Calculated properties

PBEsol ΔSCF on r2SCAN+rVV10 geometries predicts that a surface Al atom (bonded to 3 O, and to O of the adsorbate; 0.3 Å above the adsorbate-free surface's top heavy atom) beside intact adsorbed H2O2 on clean α-Al$_2$O$_3$(0001) slab (0.73 nm⁻² coverage) (remark: its calibration, in a metal, may not carry over) has an Al 2p3/2 binding energy (referenced to the vacuum level of the adsorbate-free surface, calibrated to one measured line) of 78.73 eV.